When trifluorosulfonium tetrafluoroborate [P213, #198] is calculated with HSE06, the theoretical least direct gap is 8.08 eV.